Calculated properties

dissociation of adsorbed ScCl$_{3}$ to adsorbed ScCl$_{2}$ and Cl on Sc/Si-terminated ScSi(010) (unit cell with c < a < b) | harmonic transition-state theory on r²SCAN+rVV10//rev-vdW-DF2 (remark: the same calculation in rev-vdW-DF2 missed its lab check on barriers) | log10 of the forward rate constant in s⁻¹ at 200 °C 4.8 | log10 of the forward rate constant in s⁻¹ at 300 °C 6.2 | log10 of the forward rate constant in s⁻¹ at 400 °C 7.2 | base-10 logarithm of the per-site reverse rate constant in s⁻¹ at 300 °C and unit coverages 10.5 | log10 γ at 300 °C, γ = reaction probability per gas-surface collision 0.0
ferroelectric LiTaO3 (R3c), Ba on Li's site | DFT-HSE06 | shortest Ba–O bond length, q = +1 2.37 Å | barium displacement from the lattice site in the +1 charge state 0.51 Å
cubic Y$_{2}$O$_{3}$ (Ia$\bar{3}$), complex formed by silicon substituting for yttrium and zirconium substituting for yttrium, net charge -2, two Y sites with Y–O bond lengths of 2.25–2.33 Å (×6) and 2.28 Å (×6) respectively | DFT-r2SCAN (remark: such values missed their lab check) | initial-state shift in O 1s core-electron binding energy (ΔCEBE) from its perfect-crystal value, for a single atom 2.0 Å from the defect center -0.92 eV | initial-state shift in O 1s core-electron binding energy (ΔCEBE) from its perfect-crystal value, for a single atom 2.1 Å from the defect center -0.58 eV | initial-state shift in O 1s core-electron binding energy (ΔCEBE) from its perfect-crystal value, for a single atom 2.3 Å from the defect center 0.17 eV | initial-state shift in O 1s core-electron binding energy (ΔCEBE) from its perfect-crystal value, for a single atom 3.1 Å from the defect center 0.06 eV | oxygen 1s initial-state core-level shift (CLS) in binding energy with respect to the pristine crystal, for the one atom with the lower value among 2 inequivalent types 3.2 Å from the center of the defect -1.14 eV | O 1s BE shift vs. defect-free bulk in the initial-state approximation (single atom 3.2 Å from the defect centre, higher-valued of 2 environments at this distance) -0.17 eV
ordered Hf$_{0.5}$Zr$_{0.5}$O$_{2}$ (Pc), complex formed by carbon substituting for oxygen and yttrium substituting for zirconium, polar orthorhombic phase, Hf and Zr in alternate (001) planes, charge 0, spin 1/2, on the O site with 2 Hf and 1 Zr at a mean 2.11 Å, about C1 symmetry, nucleus: Y with 7 O at 2.16 to 2.99 Å and 1 C at 2.52 Å, part of the defect, 2.52 Å from the atom with the most spin | r²SCAN on HSE06 geometries (remark: this charge is never the stable one) | ∫(ρ↑ − ρ↓) dV over the atom's Voronoi cell 0.049 electrons
ZnO (zinc oxide), complex formed by copper substituting for zinc and sulfur substituting for oxygen, charge-state-specific ground-state geometry | DFT-HSE06 (remark: not checked against measurements) | Ω$_{rel}$ at q = 0 11.5 Å3 | slope of the defect formation energy versus biaxial strain in the (001) plane (tensile positive) for charge state 0 -127 meV/% | lowest slope of formation energy vs. tensile strain among defect orientations, uniaxial stress along [100], charge 0 -57 meV/% | strain sensitivity of the defect formation energy under [100] uniaxial tensile stress, signed maximum over orientations (q = 0) -25 meV/%
amorphous ternary oxide containing gallium and zinc in a mole ratio of 1 to 1, O atom (bonded to 2 Ga and 1 Zn at 1.82 to 1.96 Å) (the lower in coupling of 2 such), quenched, defect-free, sample ID 4 | HSE06 on r²SCAN geometries (remark: such values missed their lab check; a learned potential made the glass) | ¹⁷O quadrupole coupling constant (C_Q) 5.88 MHz
interstitial Ru inside the layer in free-standing monolayer 2H-MoS2 | DFT-HSE06 | q at E$_{F}$ = E$_{VBM}$ + E$_{g}$/2 0.00 e | maximum stable defect charge q$_{max}$ 1 e | most negative stable charge state 0.00 e
AlN (aluminum nitride), complex formed by boron substituting for aluminum and hafnium substituting for aluminum, charge -1, C1 symmetry, atom: the defect's B, with 3 N, 1 Al and 1 Hf as neighbours | RPBE at r²SCAN's lattice (remark: the ground state's spin is unsure) | highest local vibrational mode (LVM) frequency with only this atom allowed to move 694 cm⁻¹